Task: estimate the r2SCAN meta-GGA result for SnGeTe4 (P-42c) (remark: doubtful: it relaxed to a cell whose proportions differ from the given one's by over 8%).
Answer: shear modulus (VRH average) 7.49 GPa, Hill-averaged Young's modulus 19.60 GPa, elastic modulus C11 28.51 GPa, elastic modulus C12 4.42 GPa, elastic modulus C13 18.58 GPa and elastic modulus C33 26.48 GPa